Computed values

When the complex formed by a Nb substitutional on Hf and a native O interstitial in baddeleyite-type hafnium oxide (charge 0, spin 1/2, about C1 symmetry, nucleus: O with 1 O at 2.03 Å and 3 Hf at 2.08 to 2.20 Å, 2.03 Å from the atom with the most spin) is calculated with DD-PBE0 on HSE06 geometries (remark: this charge is never the stable one), the ¹⁷O isotropic hyperfine coupling constant is -48.9 MHz, the electron–nuclear dipolar coupling constant T for ¹⁷O (A∥ = A_iso + 2T) is -65.7 MHz, the ¹⁷O nuclear quadrupole coupling e²Qq/h is -4.10 MHz and the spin density integrated over the atom's Voronoi cell is 0.388 electrons.
When the complex formed by a Mg substitutional on Al and the H interstitial in θ-alumina (charge +1, spin 1/2, on the Al site with 6 O at a mean 1.93 Å, about C1 symmetry, nucleus: O with 3 Al at 1.76 to 1.90 Å, 2.94 Å from the atom with the most spin) is calculated with r²SCAN on HSE06 geometries (remark: HSE06, which gave the structure, may spread the hole too far; in a test radical the isotropic part was over 25% off the all-electron value), the ¹⁷O isotropic hyperfine coupling constant is -10.3 MHz and the electron–nuclear dipolar coupling constant T for ¹⁷O (A∥ = A_iso + 2T) is -10.5 MHz.